Formula; Symmetry; Case; Method; Remark; Result
CsVCl6; C2/m; -; sX-LDA; -; calculated electronic band gap 1.90 eV
chalcopyrite zinc tin diarsenide; -; Ca_Zn, sublattice concentration 1/8; PET-MAD-S 1.6 (machine-learned potential); -; ΔE_sub -0.54 eV
Ti3AgS6 (11-20) surface; R-3; 5.8 Å thick film; HSE06; doubtful; calculated electronic band gap 0.20 eV
Y4SeS2; R-3m; -; GGA-PBEsol; -; K0 78 GPa
ScZrS3; P-6c2; -; GGA-PBEsol; -; enthalpy of formation -1.78 eV per atom
Zn2InAl2; -; slab cut parallel to the (100) plane, around 10 Å in thickness, indices relative to the ordered structure's axes; r²SCAN; -; E_vac − EF 4.50 eV
Y4HfC3N2; Cm; -; HSE06; doubtful: it includes the strain energy of another functional's geometry; excess enthalpy over a mechanical mixture of I4/m Y4HfN5 and I4/m Y4HfC5 -5.027 meV/atom
V3W; P4/mmm; neutral vanadium on the tungsten site, cell size N_atoms = 32; r²SCAN; -; "average nearest-neighbor outward relaxation at the defect site -0.016 Å; maximum host-atom displacement 0.038 Å"
Ti4Pd4Au3 (101) surface; I4/mmm; 9.9 Å thick film; LDA; -; density of states N(E) averaged over approximately EF ± 0.2 eV 1.094 states/eV per atom
titanium(IV) selenide; R-3m; two-dimensional crystal, thickness 1 layer; r²SCAN; -; density of states N(E) averaged over approximately EF ± 0.2 eV 0.267 states/eV per atom
Cs2HgBr; Cmcm; (001) surface, 7.7 Å film; PET-MAD-S 1.6 (machine-learned potential); -; surface energy per unit area 0.21 J/m^2
Li4Ba2SrCaBi4; C2/m; -; GGA-PBEsol; -; atomic volume 29.2 Å^3/atom